Simulation summary

crystal  symmetry  system  functional  remark  result  measured
ordered AlSe0.5S0.5  P-6m2  +3% biaxial strain in the (0001) plane  DFT (LDA)  -  directionally averaged hole effective mass (harmonic mean) 0.443 m_0  -
Pb2ZrTiO6  P4mm  -  AM05  -  directionally averaged hole effective mass (harmonic mean) 0.521 m_0  -
SiO2  P6222  -  DFT-PBEsol  doubtful  directionally averaged hole effective mass (harmonic mean) 2.678 m_0  -
RbBSe3  P21/c  +1.6% biaxial strain in the (100) plane  r2SCAN+D3(BJ)  -  directionally averaged hole effective mass (harmonic mean) 1.336 m_0  -
ordered Hf0.25Ti0.75O2  Pmmm  -  PW91  -  directionally averaged hole effective mass (harmonic mean) 2.393 m_0  -
Al3As2Sb  I-4m2  -  PBE+D3  -  directionally averaged hole effective mass (harmonic mean) 0.204 m_0  -
Au3Rb3Sb2  R-3m  -  RPBE  -  directionally averaged hole effective mass (harmonic mean) 0.522 m_0  -
WMoO6  -  sheet, -2% biaxial strain in its plane  DFT-PBEsol  -  directionally averaged hole effective mass (harmonic mean) 1.153 m_0; E(ε) − E(0) 11.61 meV atom⁻¹; mean in-plane stress (σ_xx + σ_yy)/2 (negative in compression) -5.161 N/m  -
ZrCuKS3  Cmcm  -  DFT (LDA)  -  directionally averaged hole effective mass (harmonic mean) 0.439 m_0  -
WK2O4  C2/m  -  DFT-r2SCAN  -  directionally averaged hole effective mass (harmonic mean) 3.052 m_0  -
ZnCs3Br5  I4/mcm  -4.5% biaxial strain in the (001) plane  DFT (LDA)  doubtful  directionally averaged hole effective mass (harmonic mean) 2.250 m_0  -
Sn4S5Se3  R3m  -  DFT-PBEsol  doubtful  directionally averaged hole effective mass (harmonic mean) 1.885 m_0  -
CdPb2As2  Cmc21  -  rev-vdW-DF2  -  directionally averaged hole effective mass (harmonic mean) 0.248 m_0  -
Hf4Sr2PbBaO12  I4/mmm  +1% biaxial strain in the (001) plane  DFT-PBE  doubtful  directionally averaged hole effective mass (harmonic mean) 1.455 m_0  -
Bi2IBr  Cm  +4.5% shear strain between [100] and [010]  PBE+D3  -  directionally averaged hole effective mass (harmonic mean) 0.560 m_0; E(ε) − E(0) 4.451 meV atom⁻¹; shearing stress (τ) 0.837 GPa  -
K4OI2  I4/mmm  -1% biaxial strain in the (100) plane  DFT-PBE  doubtful: the differences between the cells may be largely numerical noise or rounding  directionally averaged hole effective mass (harmonic mean) 1.704 m_0  -
4H-ZnS  P63mc  +1.6% biaxial strain in the (10-10) plane, other dimensions held  DFT (LDA)  -  directionally averaged hole effective mass (harmonic mean) 0.413 m_0; E(ε) − E(0) 5.695 meV atom⁻¹; average in-plane stress (σ_xx + σ_yy)/2 (tensile > 0) 2.923 GPa  unstrained ZnS (phase not stated): hole mass 0.58 m_e
Si3GeO8  R-3  -  rev-vdW-DF2  -  directionally averaged hole effective mass (harmonic mean) 1.407 m_0  -
Hf2PbBaO6  P4/mmm  -  TPSS  doubtful  directionally averaged hole effective mass (harmonic mean) 1.520 m_0  -
LuGa3O6  Cm  -  DFT-r2SCAN  doubtful  directionally averaged hole effective mass (harmonic mean) 1.662 m_0  -
Sc2Ge2Se5  P-3m1  -  DFT (LDA)  -  directionally averaged hole effective mass (harmonic mean) 0.665 m_0; G_H 25.57 GPa; VRH Young's modulus 64.58 GPa; elastic stiffness coefficient c11 109.7 GPa; elastic stiffness coefficient c12 28.75 GPa  -
TaScO4  Cmmm  -  WC  -  directionally averaged hole effective mass (harmonic mean) 2.015 m_0  -
ordered SrHf0.5Ti0.5O3  P4/mmm  -  SCAN  doubtful  directionally averaged hole effective mass (harmonic mean) 1.253 m_0  -
B1 MgO  -  -  PBE+D3(BJ)  -  directionally averaged hole effective mass (harmonic mean) 0.859 m_0  -
InKCs2I6  Fm-3m  +2.4% biaxial strain in the (001) plane  DFT-r2SCAN  doubtful  directionally averaged hole effective mass (harmonic mean) 1.299 m_0  -
ordered Hf0.75Zr0.25O2  C2/c  -  RPBE  doubtful  directionally averaged hole effective mass (harmonic mean) 1.276 m_0  -
Mg3GeO4  Cm  -  DFT (LDA)  doubtful  directionally averaged hole effective mass (harmonic mean) 2.268 m_0  -
ordered Sn0.5Ge0.25Si0.25O2  Pm  +1.5% biaxial strain in the (001) plane, other dimensions held  DFT (LDA)  -  directionally averaged hole effective mass (harmonic mean) 1.528 m_0  -
Ba3ZrTi2O9  Pmm2  at 2.5 GPa  DFT-r2SCAN  doubtful  directionally averaged hole effective mass (harmonic mean) 1.308 m_0  -
TiMg4SiO8  P3m1  -  revPBE  -  directionally averaged hole effective mass (harmonic mean) 3.175 m_0  -
PbBa2GeF12  C2/m  -4.5% uniaxial strain along [010]  DFT-PBEsol  doubtful  directionally averaged hole effective mass (harmonic mean) 3.485 m_0  -
Cs2Sn2Cl3Br3  Pmm2  +2.4% biaxial strain in the (001) plane  DFT-PBEsol  -  directionally averaged hole effective mass (harmonic mean) 0.094 m_0; E(ε) − E(0) 4.006 meV atom⁻¹; average in-plane stress (σ_xx + σ_yy)/2 (tensile > 0) 0.727 GPa  -